Simulation summary

When Pt migration by the vacancy mechanism in TiB2 (space group P6/mmm) (on Ti's site, paired with a vacancy of Ti) is calculated with optB86b-vdW on r²SCAN geometries (remark: not checked against measurements; may not be converged with the cell's size), the solute–vacancy binding enthalpy at 0 K (positive when the pair is bound) is 0.68 eV.
When Sn migration by the vacancy mechanism in TaN (space group P-62m) (on Ta's site, paired with a vacancy of Ta) is calculated with PBEsol on r²SCAN geometries (remark: not checked against measurements; may not be converged with the cell's size), the solute–vacancy binding enthalpy at 0 K (positive when the pair is bound) is -0.14 eV.
When Ir migration by the vacancy mechanism in Ti5Si3 (space group P63/mcm) (on Ti's site, paired with a vacancy of Ti) is calculated with optB86b-vdW on r²SCAN geometries (remark: not checked against measurements), the solute–vacancy binding enthalpy at 0 K (positive when the pair is bound) is 0.34 eV.
When Be migration by the vacancy mechanism in RuSi (space group Pm-3m) (on Si's site, paired with a vacancy of Si) is calculated with PBEsol on r²SCAN geometries (remark: not checked against measurements; may not be converged with the cell's size), the solute–vacancy binding enthalpy at 0 K (positive when the pair is bound) is -0.28 eV.
We ran optB86b-vdW on r²SCAN geometries on Cr migration by the vacancy mechanism in Mo3Al (space group Pm-3n) (on Mo's site, paired with a vacancy of Mo) (remark: not checked against measurements) and found that its solute–vacancy binding enthalpy at 0 K (positive when the pair is bound) is 0.05 eV.
We ran r2SCAN meta-GGA on tin diffusion by exchange with a vacancy in AlTi2N (space group P6_3/mmc) (replacing aluminum, with an aluminum-site vacancy as its partner) (remark: not checked against measurements) and found that its solute–vacancy binding enthalpy at 0 K (positive when the pair is bound) is 0.28 eV.
When germanium diffusion by exchange with a vacancy in Ni2Si (space group Pnma) (Ni sublattice, paired with V_Ni, lattice parameters b < a < c) is calculated with RPBE on r²SCAN geometries (remark: not checked against measurements), the solute–vacancy binding enthalpy at 0 K (positive when the pair is bound) is 0.31 eV.
When lanthanum diffusion by exchange with a vacancy in Mo3Si (space group Pm-3n) (replacing molybdenum, with a molybdenum-site vacancy as its partner) is calculated with optB86b-vdW on r²SCAN geometries (remark: not checked against measurements), the solute–vacancy binding enthalpy at 0 K (positive when the pair is bound) is 2.96 eV.
When beryllium diffusion by exchange with a vacancy in TiC (space group Fm-3m) (replacing titanium, with a titanium-site vacancy as its partner) is calculated with optB86b-vdW on r²SCAN geometries (remark: not checked against measurements), the solute–vacancy binding enthalpy at 0 K (positive when the pair is bound) is 1.38 eV.
When indium diffusion by exchange with a vacancy in ZrC (space group Fm-3m) (replacing carbon, with a carbon-site vacancy as its partner) is calculated with RPBE on r²SCAN geometries (remark: not checked against measurements), the solute–vacancy binding enthalpy at 0 K (positive when the pair is bound) is 0.09 eV.
We ran r2SCAN meta-GGA on Cd migration by the vacancy mechanism in TiAl3 (space group I4/mmm) (on Al's site, paired with a vacancy of Al) (remark: not checked against measurements; the host rearranges differently round the pair and the lone vacancy; in the lowest pair an atom of Ti has filled the Al vacancy and left its own site empty) and found that its solute–vacancy binding enthalpy at 0 K (positive when the pair is bound) is 0.24 eV.
When Ir migration by the vacancy mechanism in Ti2AlC (space group P63/mmc) (on Al's site, paired with a vacancy of Al) is calculated with optB86b-vdW on r²SCAN geometries (remark: not checked against measurements), the solute–vacancy binding enthalpy at 0 K (positive when the pair is bound) is 0.31 eV.
We ran optB86b-vdW on r²SCAN geometries on germanium diffusion by exchange with a vacancy in TiRu (space group Pm-3m) (replacing titanium, with a titanium-site vacancy as its partner) (remark: not checked against measurements) and found that its solute–vacancy binding enthalpy at 0 K (positive when the pair is bound) is -0.01 eV.
When Na migration by the vacancy mechanism in Ni2Al3 (space group P-3m1) (on Ni's site, paired with a vacancy of Ni) is calculated with r2SCAN meta-GGA (remark: not checked against measurements; the host rearranges differently round the pair and the lone vacancy; in the lowest pair an atom of Al has filled the Ni vacancy and left its own site empty), the solute–vacancy binding enthalpy at 0 K (positive when the pair is bound) is 1.33 eV.
When cadmium diffusion by exchange with a vacancy in MoN (space group Pnma) (substituting for Mo, with an Mo vacancy partner, cell setting b < c < a) is calculated with r2SCAN meta-GGA (remark: not checked against measurements; the perfect host can distort, which makes this less sure; a structure wasn't relaxed in its final electronic state), the solute–vacancy binding enthalpy at 0 K (positive when the pair is bound) is 0.83 eV.
We ran optB86b-vdW on r²SCAN geometries on nickel diffusion by exchange with a vacancy in HfC (space group Fm-3m) (replacing hafnium, with a hafnium-site vacancy as its partner) (remark: not checked against measurements) and found that its solute–vacancy binding enthalpy at 0 K (positive when the pair is bound) is 2.32 eV.
We ran PBEsol on r²SCAN geometries on calcium diffusion by exchange with a vacancy in AlNi (space group Pm-3m) (starting from Ca_Ni + V_Ni, lowest-energy pair with Ca moved to the Al site) (remark: not checked against measurements; a lower resting form in this method isn't counted; may not be converged with the cell's size; the host rearranges differently round the pair and the lone vacancy) and found that its solute–vacancy binding enthalpy at 0 K (positive when the pair is bound) is 0.12 eV.
When tin diffusion by exchange with a vacancy in HfB2 (space group P6/mmm) (replacing hafnium, with a hafnium-site vacancy as its partner) is calculated with optB86b-vdW on r²SCAN geometries (remark: not checked against measurements; may not be converged with the cell's size), the solute–vacancy binding enthalpy at 0 K (positive when the pair is bound) is 0.55 eV.
When Sn migration by the vacancy mechanism in Ti3SiC2 (space group P63/mmc) (on Si's site, paired with a vacancy of Si) is calculated with PBEsol on r²SCAN geometries (remark: not checked against measurements), the solute–vacancy binding enthalpy at 0 K (positive when the pair is bound) is 0.02 eV.
We ran r2SCAN meta-GGA on bismuth diffusion by exchange with a vacancy in AlV2C (space group P6_3/mmc) (replacing aluminum, with an aluminum-site vacancy as its partner) (remark: not checked against measurements; may not be converged with the cell's size) and found that its solute–vacancy binding enthalpy at 0 K (positive when the pair is bound) is 0.70 eV.
When Fe migration by the vacancy mechanism in Ti2CN (space group I41/amd) (an ordered alloy, on Ti's site, paired with a vacancy of Ti) is calculated with RPBE on r²SCAN geometries (remark: not checked against measurements), the solute–vacancy binding enthalpy at 0 K (positive when the pair is bound) is 0.14 eV.